Calculated properties

- Na4SnSe4 [P-421c]: r2SCAN+rVV10 ΔHf -1.08 eV/atom